Simulation summary

WMo₃ intermetallic (space group No. 123), (110) slab, 6.7 Å thick layer
functional: PBEsol
work function: 4.81 eV